The ligand transfer F* + Hhfac → hfac* + HF, which hands hfac to a top Sn atom (originally bonded to 5 O and 1 F) on fluorinated rutile SnO$_{2}$(110) surface with F coverage of 9.3 nm⁻² (cell area 1.29 nm²) was studied in rev-vdW-DF2//r2SCAN+rVV10 (remark: r2SCAN+rVV10 missed its lab check on barriers; a lower path may exist; its electronic state is in doubt; sensitive to the slab's thickness), where its overall energy barrier, desorption included (largest energy rise from any state to any later state) equals 1.04 eV.

The O atom (of those within 4 Å) whose 1s level changes most at an O vacancy holding one H (charge +1) in In-Ga-Zn oxide (amorphous, 1:1:2 metal atomic ratio) was studied in DFT (r2SCAN) (remark: such values missed their lab check; a learned potential made the glass; some sites include a lasting rearrangement of the glass), where its mean absolute nuclear quadrupole coupling constant C_Q of oxygen-17 across the 3 sites bonded to 1 indium and 2 gallium neighbours equals 5.60 MHz and its site-averaged ¹⁷O quadrupolar coupling magnitude abs(C_Q) over 5 sites bonded to 1 In, 1 Ga and 2 Zn equals 2.79 MHz.

Within DFT (r2SCAN), Ag diffusion in bulk Ru (remark: this method missed its lab check) is found to have an activation energy for migration of the Ag–vacancy pair on Ru sites of 2.36 eV.

Within optB88-vdW//rev-vdW-DF2, SiH$_{3}$N(CH$_{3}$)$_{2}$ on Si-terminated CoSi$_{2}$(111) with 6.3 preadsorbed CH$_{2}$CHCH$_{2}$ per nm² (A = 1.12 nm²) (remark: the same calculation in rev-vdW-DF2 missed its lab check on clean surfaces; the surface itself rearranges; the search may have missed a lower arrangement of the layer) is found to have an energy of adsorption (negative = exothermic) of -0.57 eV.

Within DD-PBE0 on HSE06 geometries, a Si-on-Hf antisite complexed with a Si-on-Hf antisite in zircon-type hafnium silicate (charge +1, spin 1/2, about C1 symmetry, nucleus: O with 1 Si at 1.70 Å and 1 Hf at 2.35 Å, with the most spin) is found to have a ¹⁷O A$_{iso}$ of -42.2 MHz, a uniaxial hyperfine constant b of the oxygen-17 nucleus (A∥ = a + 2b) of -132 MHz, a ¹⁷O quadrupole coupling constant of -15.0 MHz and a spin density integrated over the atom's Voronoi cell of 0.896 electrons.

the surface reaction CH$_{3}$C(C)CH$_{2}$* → CH$_{2}$C(C)CH$_{2}$* + H* on aluminum-terminated D023-ZrAl$_{3}$(110) was studied in harmonic transition-state theory on RPBE//rev-vdW-DF2, where its log10 of the forward rate coefficient in s⁻¹ at 200 °C equals 1.8, its log10 of the forward rate coefficient in s⁻¹ at 300 °C equals 3.8, its log10 of the forward rate coefficient in s⁻¹ at 400 °C equals 5.1 and its log10 of the reverse rate coefficient in s⁻¹ per surface site at 300 °C, for unit coverages of the reacting species equals 3.8.

Within harmonic transition-state theory on optB88-vdW//rev-vdW-DF2, the ALD surface step H$_{2}$O* + I* → HI* + OH* on Mo(321) with 6.3 nm⁻² of preadsorbed I (A = 1.11 nm²) (remark: the same calculation in rev-vdW-DF2 missed its lab check on clean surfaces' barriers; an adsorbed state may be short-lived) is found to have a log10 of the reverse rate coefficient in s⁻¹ per surface site at 300 °C, for unit coverages of the reacting species of 5.1.

Within HSE06-D3(BJ) on r2SCAN+rVV10 geometries, one H atom on free-standing 1H-MoS$_{2}$ monolayer doped with one O on an upper-face S site (remark: barely checked against measurements) is found to have a binding energy at the most stable site (relative to the free atom, positive if bound) of 1.52 eV, a ΔE relative to ½ H$_{2}$, deepest site of 0.74 eV and an energy of the deepest site relative to adsorption on the pristine sheet of -0.75 eV.